First-principles data

Formula & System & Theory & Remark & Result \\
\hline
rhombohedral InGaZnO4 (R3m) with W substituting for 11.1% of the Ga (1.4×10²¹ dopants per cm³) & crystalline, Ga and Zn in distinct layers, ordered neutral dopants, lattice constants fixed at pristine r2SCAN values, dopant site symmetry m, SOC neglected & DFT-r2SCAN & not checked against measurements; another form is close in energy, and other methods may prefer it & rigid-band Fermi level above the CBM of the pristine host at the same electron density 1.338 eV; g(E_F) of the undoped host in the rigid-band model at equal electron concentration 2.1e+21 per eV per cm³ \\
Si3Ge (space group P-4m2) in which Sb replaces 3.12% of the Ge atoms (3.8×10²⁰ cm⁻³) & ordered alloy phase, periodic dopants in the neutral charge state, undoped r2SCAN lattice vectors, spin-orbit effects omitted & HSE06 on r2SCAN geometries & not checked against measurements; the sampled k-points may miss some valleys & E_F − E_C 0.312 eV \\
Si3Ge (space group P-4m2) in which As replaces 2.08% of the Ge atoms (2.5×10²⁰ cm⁻³) & ordered alloy phase, periodic dopants in the neutral charge state, undoped r2SCAN lattice vectors, spin-orbit effects omitted & TASK on r2SCAN geometries & not checked against measurements; the sampled k-points may miss some valleys & Fermi level referenced to the CBM in the charged, jellium-compensated undoped cell with as many conduction electrons 0.299 eV \\
InGaZnO4 (R3m) with La on 25% of the Zn sites (3.1×10²¹ cm⁻³) & crystal with Ga and Zn in separate layers, periodic array of neutral dopants, at the undoped r2SCAN lattice, no spin-orbit coupling & HSE06 on r2SCAN geometries & not checked against measurements & Fermi level referenced to the CBM in the charged, jellium-compensated undoped cell with as many conduction electrons 2.116 eV \\
rhombohedral InGaZnO4 (R3m) with Sn substituting for 25% of the In (3.1×10²¹ dopants per cm³) & crystal with separate Ga and Zn layers, neutral dopants in a periodic supercell, undoped r2SCAN lattice parameters, without SOC & HSE06 on r2SCAN geometries & not checked against measurements & Fermi level referenced to the CBM in the charged, jellium-compensated undoped cell with as many conduction electrons 2.116 eV \\
In2O3 (cubic, Ia-3) with a substitutional Hf content of 9.5×10²⁰/cm³ (3.12% of In lattice sites) & neutral dopant in a periodic supercell, site coordinated by 6 O, undoped r2SCAN lattice parameters, site symmetry 2, without SOC & LAK on r2SCAN geometries & not checked against measurements; another form is close in energy, and other methods may prefer it & Fermi level referenced to the CBM in the charged, jellium-compensated undoped cell with as many conduction electrons 1.174 eV \\
In2O3 (Ia-3) with Zr on 3.12% of the In sites (9.5×10²⁰ cm⁻³) & periodic array of neutral dopants, site beside 6 O, at the undoped r2SCAN lattice, site symmetry 2, no spin-orbit coupling & TASK on r2SCAN geometries & not checked against measurements; another form is close in energy, and other methods may prefer it & E_F − E_C 1.076 eV \\
N-doped 4H-SiC (P6₃mc, 0.781% of C sites substituted, 3.8×10²⁰ cm⁻³) & ordered array of neutral impurities on hexagonal (h) sites, 4 nearest-neighbor Si, pure host's r2SCAN lattice, local symmetry 3m, spin-orbit coupling neglected & LAK on r2SCAN geometries & not checked against measurements; another form is close in energy, and other methods may prefer it & E_F − E_C 0.182 eV \\
rhombohedral (R3m) InGaZnO4 in which 6.25% of the In is replaced by Sn ([Sn] = 7.7×10²⁰ cm⁻³) & crystal with separate Ga and Zn layers, neutral dopants in a periodic supercell, undoped r2SCAN lattice parameters, without SOC & DFT-r2SCAN & not checked against measurements & E_F − E_C 0.993 eV \\
GaN (P63mc) with Si on 6.25% of the Ga sites (2.7×10²¹ cm⁻³) & periodic array of neutral dopants, at the undoped r2SCAN lattice, no spin-orbit coupling & DFT-r2SCAN & not checked against measurements; the Fermi level is uncertain & E_F − E_C 1.829 eV \\
Ge-site-doped SiGe (F-43m) with 8.7×10²⁰ Bi atoms per cm³ (3.7% of that sublattice) & ordered alloy phase, periodic dopants in the neutral charge state, undoped r2SCAN lattice vectors, spin-orbit effects omitted & HSE06 on r2SCAN geometries & not checked against measurements & Fermi level referenced to the CBM in the charged, jellium-compensated undoped cell with as many conduction electrons 0.269 eV \\
Ge (Fd-3m) with As on 1.56% of the Ge sites (6.8×10²⁰ cm⁻³) & periodic array of neutral dopants, at the undoped r2SCAN lattice, no spin-orbit coupling, conduction band edge taken at L & DFT-r2SCAN & not checked against measurements; the sampled k-points may miss some valleys & E_F − E_C 0.378 eV \\
ZnO (P63mc) with Br on 2.78% of the O sites (1.2×10²¹ cm⁻³) & periodic array of neutral dopants, at the undoped r2SCAN lattice, no spin-orbit coupling & HSE06 on r2SCAN geometries & not checked against measurements & E_F − E_C 1.204 eV \\
tetragonal SnO2 (P42/mnm) with 3.12% of the O atoms replaced by F (1.7×10²¹ cm⁻³) & neutral dopants in a periodic supercell, undoped r2SCAN lattice parameters, without SOC & TASK on r2SCAN geometries & not checked against measurements & E_F − E_C 1.478 eV \\
As-site-doped GaAs (F-43m) with 6.9×10²⁰ Se atoms per cm³ (3.12% of that sublattice) & neutral dopants in a periodic supercell, undoped r2SCAN lattice parameters, without SOC & HSE06 on r2SCAN geometries & not checked against measurements & rigid-band Fermi level above the CBM of the pristine host at the same electron density 0.740 eV; g(E_F) of the undoped host in the rigid-band model at equal electron concentration 4.4e+21 per eV per cm³ \\
SnO2:F (P42/mnm, 1.56% of O sites, [F] = 8.6×10²⁰ cm⁻³) & neutral dopants in a periodic supercell, undoped r2SCAN lattice parameters, without SOC & DFT-r2SCAN & not checked against measurements & rigid-band Fermi level above the CBM of the pristine host at the same electron density 1.115 eV; g(E_F) of the undoped host in the rigid-band model at equal electron concentration 1.5e+21 per eV per cm³ \\
Cl-doped 2H-MoSe2 (P63/mmc) with 2.08% of Se sites substituted (6.7×10²⁰ cm⁻³) & bulk layered host at its undoped r2SCAN+rVV10 lattice constants, regularly spaced neutral dopants, without spin-orbit effects & LAK on r2SCAN+rVV10 geometries & not checked against measurements & rigid-band Fermi level above the CBM of the pristine host at the same electron density 0.130 eV; g(E_F) of the undoped host in the rigid-band model at equal electron concentration 8.2e+21 per eV per cm³ \\
rhombohedral InGaZnO4 (R3m) with Nb substituting for 11.1% of the Zn (1.4×10²¹ dopants per cm³) & crystal with separate Ga and Zn layers, neutral dopants in a periodic supercell, undoped r2SCAN lattice parameters, without SOC & LAK on r2SCAN geometries & not checked against measurements & Fermi level referenced to the CBM in the charged, jellium-compensated undoped cell with as many conduction electrons 1.312 eV \\
ZnO:Sb (P63mc, [Sb] = 1.2×10²¹ cm⁻³, 2.78% of Zn sites) & periodically repeated neutral impurity with 3m point symmetry, at the pure host's r2SCAN lattice constants, SOC not included & HSE06 on r2SCAN geometries & not checked against measurements; another form is close in energy, and other methods may prefer it & E_F − E_C 0.844 eV \\
4H-SiC (P63mc) with As on 2.08% of the C sites (1.0×10²¹ cm⁻³) & periodic array of neutral dopants, site beside 4 Si (hexagonal), at the undoped r2SCAN lattice, site symmetry 3m, no spin-orbit coupling & DFT-r2SCAN & not checked against measurements; another form is close in energy, and other methods may prefer it & Fermi level referenced to the CBM in the charged, jellium-compensated undoped cell with as many conduction electrons 0.332 eV \\
SiC (polytype 3C, space group F-43m, dopant Bi, Si-site dopant occupancy 6.25%, concentration 3.0×10²¹ cm⁻³) & neutral dopants in a periodic supercell, undoped r2SCAN lattice parameters, without SOC & DFT-r2SCAN & not checked against measurements & Fermi level referenced to the CBM in the charged, jellium-compensated undoped cell with as many conduction electrons 0.963 eV \\
heavily antimony-doped Si3Ge (P-4m2) with 4.17% silicon-site substitution (1.5×10²¹ cm⁻³) & ordered alloy, periodic array of neutral dopants, site beside 2 Si and 2 Ge, at the undoped r2SCAN lattice, site symmetry mm2, no spin-orbit coupling & TASK on r2SCAN geometries & not checked against measurements; another form is close in energy, and other methods may prefer it; the sampled k-points may miss some valleys & Fermi level referenced to the CBM in the charged, jellium-compensated undoped cell with as many conduction electrons 0.622 eV \\
Si-doped GaAs (F-43m, 6.25% of Ga sites substituted, 1.4×10²¹ cm⁻³) & neutral dopants in a periodic supercell, undoped r2SCAN lattice parameters, without SOC & LAK on r2SCAN geometries & not checked against measurements; the sampled k-points may miss some valleys & Fermi level referenced to the CBM in the charged, jellium-compensated undoped cell with as many conduction electrons 0.697 eV \\
In-site-doped InAs (F-43m) with 5.6×10²⁰ Ge atoms per cm³ (3.12% of that sublattice) & ordered neutral dopants, r2SCAN+rVV10 lattice parameters of the pristine host, spin-orbit coupling neglected & LAK on r2SCAN geometries & not checked against measurements; the sampled k-points may miss some valleys & Fermi level referenced to the CBM in the charged, jellium-compensated undoped cell with as many conduction electrons 1.182 eV \\
Ia-3 phase of In2O3 in which tungsten substitutes for 6.25% of the indium atoms (1.9×10²¹ dopants per cm³) & neutral dopant in a periodic supercell, site coordinated by 6 O, undoped r2SCAN lattice parameters, site symmetry 2, without SOC & TASK on r2SCAN geometries & not checked against measurements; another form is close in energy, and other methods may prefer it & E_F − E_C 1.493 eV \\
GaN:Se (P6₃mc) with [Se] = 6.1×10²⁰ cm⁻³ (1.39% of N sites) & neutral dopants in a periodic supercell, undoped r2SCAN lattice parameters, without SOC & TASK on r2SCAN geometries & not checked against measurements & rigid-band Fermi level above the CBM of the pristine host at the same electron density 0.943 eV; g(E_F) of the undoped host in the rigid-band model at equal electron concentration 1.3e+21 per eV per cm³ \\
GaN:Te (P63mc, [Te] = 1.2×10²¹ cm⁻³, 2.78% of N sites) & neutral dopants in a periodic supercell, undoped r2SCAN lattice parameters, without SOC & DFT-r2SCAN & not checked against measurements & rigid-band Fermi level above the CBM of the pristine host at the same electron density 1.338 eV; g(E_F) of the undoped host in the rigid-band model at equal electron concentration 2e+21 per eV per cm³ \\
ZnO (P63mc) with Ti on 6.25% of the Zn sites (2.6×10²¹ cm⁻³) & periodic array of neutral dopants, at the undoped r2SCAN lattice, no spin-orbit coupling & TASK on r2SCAN geometries & not checked against measurements; dopant states pin the Fermi level, so the carrier count is an estimate & rigid-band Fermi level above the CBM of the pristine host at the same electron density 1.524 eV; g(E_F) of the undoped host in the rigid-band model at equal electron concentration 2.8e+21 per eV per cm³ \\
rhombohedral InGaZnO4 (R3m) with Si substituting for 25% of the In (3.1×10²¹ dopants per cm³) & crystal with separate Ga and Zn layers, neutral dopants in a periodic supercell, undoped r2SCAN lattice parameters, without SOC & HSE06 on r2SCAN geometries & not checked against measurements & rigid-band Fermi level above the CBM of the pristine host at the same electron density 2.006 eV; g(E_F) of the undoped host in the rigid-band model at equal electron concentration 3.2e+21 per eV per cm³ \\
GaN:Ge (P6₃mc) with [Ge] = 9.2×10²⁰ cm⁻³ (2.08% of Ga sites) & neutral dopants in a periodic supercell, undoped r2SCAN lattice parameters, without SOC & HSE06 on r2SCAN geometries & not checked against measurements & E_F − E_C 1.179 eV \\
Ga-site-doped GaAs (F-43m) with 6.9×10²⁰ Sn atoms per cm³ (3.12% of that sublattice) & neutral dopants in a periodic supercell, undoped r2SCAN lattice parameters, without SOC & TASK on r2SCAN geometries & not checked against measurements; the sampled k-points may miss some valleys & E_F − E_C 0.604 eV \\
As-site-doped GaAs (F-43m) with 6.9×10²⁰ Te atoms per cm³ (3.12% of that sublattice) & neutral dopants in a periodic supercell, undoped r2SCAN lattice parameters, without SOC & LAK on r2SCAN geometries & not checked against measurements; the sampled k-points may miss some valleys & E_F − E_C 0.575 eV \\